First-principles data

Formula & Space group & Theory & min ω_opt(Γ) [cm^-1] & Frequency of the highest optical mode at q = 0 neglecting LO–TO splitting [cm^-1] \\
\hline
ScCoPdIn & #129 & r2SCAN+rVV10 & 88 & 254 \\
FeNi3Ge4 & #6 & DFT-r2SCAN & 107 & 303 \\
LaMgCo2 & Pmma & DFT-r2SCAN & -74 & 249 \\
NbCrMnGaC2 & #187 & DFT-r2SCAN & 61 & 639 \\
NaScV2O6 & Pmc21 & DFT-r2SCAN & -552 & 599 \\